First-principles data

crystal; case; functional; remark; result
disordered RuO2 layer on Ru(0001), with 3.8 OH per nm² (a model of ruthenium's native oxide); reaction O-H* + Hf(NEtMe)4 → O-Hf(NEtMe)3* + HNEtMe (Hf(NEtMe)4 = tetrakis(ethylmethylamido)hafnium), lateral cell area 1.57 nm², under 10 Pa of gas; transition-state theory on optB88-vdW//r2SCAN+rVV10; "r2SCAN+rVV10 missed its lab check on sticking probabilities; a lower path may exist; a lower, reacted state exists; a structure isn't fully relaxed; assumes that the by-product leaves before the product settles; includes a change of the surface's moments; includes a rearrangement of the surface; its electronic state is in doubt; one patch of a glass that a learned potential made; with estimated vibrations"; log10 of the site-normalised forward rate (s⁻¹) at 250 °C, reverse step neglected 4.1
bare tantalum(110); "reaction MoCl5 → MoCl4* + Cl* at a full inhibitor layer of aniline (bound by aniline → C6H6N* + ½ H2; 2.4 per nm²), lateral cell area 1.23 nm², under 10 Pa of gas"; transition-state theory on r2SCAN+rVV10; "not checked against measurements; the adsorbed precursor is ionized, so this holds only at about one per cell; with estimated vibrations"; log10 of the site-normalised forward rate (s⁻¹) at 400 °C, reverse step neglected 4.1
clean TiN(100) surface; "reaction [C2H5S2]* + MoCl5 → Cl* + [C2H5S2]MoCl4* at a full inhibitor layer of 1,2-ethanedithiol (bound by ethanedithiol → C2H5S2* + ½ H2; 3.4 per nm²), less one molecule per cell,, lateral cell area 1.78 nm², under 10 Pa of gas"; transition-state theory on r2SCAN+rVV10; "not checked against measurements; from a constrained structure, not a true saddle; no saddle was found; the reference layer relaxed to a lower form; with estimated vibrations"; log10 of the site-normalised forward rate (s⁻¹) at 400 °C, reverse step neglected 4.1
amorphous MoO3 with 4.1 OH per nm² (a model of molybdenum's native oxide), carrying the product of Ru(dmbd)(CO)3 → Ru(dmbd)(CO)2* + CO; reaction Ru(dmbd)(CO)2* + H2 → RuH(dmbd)(CO)2* + H* (with that H on an atom that held the fragment), 1.46 nm² cell, gas at 10 Pa; transition-state theory on rev-vdW-DF2//r2SCAN+rVV10; "not checked against measurements; a structure isn't fully relaxed; from a constrained structure, not a true saddle; its electronic state is in doubt; one patch of a glass that a learned potential made; the adsorbed and transition states count from slightly different forms of the surface; the precursor's own reaction is doubtful; the reference surface relaxed to a lower form; with estimated vibrations"; log10 of the site-normalised forward rate (s⁻¹) at 250 °C, reverse step neglected -4.5